DFT results

crystal & system & functional & remark & ⁷¹Ga C_Q [MHz] & quadrupole asymmetry parameter η \\
\hline
a-InGaZnO$_{4}$ (cooling rate 3 K/ps) & Ga atom (bonded to 4 O; 3.98 Å from the defect) at an O vacancy (charge 0; the missing O was bonded to 3 In; nearest metals In at 1.9 Å, In at 2.0 Å, In at 2.1 Å, Zn at 2.9 Å and Ga at 3.4 Å) & DFT (r2SCAN) & such values missed their lab check; a learned potential made the glass; the sign means little, as η is near 1 & 15.4 & 0.90 \\